According to DFT-PBEsol, InBNSb (P3m1, #156) (remark: without LO-TO splitting) has a highest zone-center phonon of 855 cm-1.
According to DFT (LDA), CdI2-type titanium ditelluride ((0001) biaxial strain, ε = +2%) has a lowest optical phonon at the zone centre (negative if imaginary) of 103.4 cm⁻¹.